Compound	Symmetry	Theory	Mean Bader charge (Ti) [e]	Mean Bader charge (Mn) [e]	Mean Bader charge (Co) [e]	Mean Bader charge (Pt) [e]	Mean Bader charge (Al) [e]
TiMnCo2Pt2Al2	P-4m2	DFT-r2SCAN	1.52	0.79	-0.51	-2.57	1.92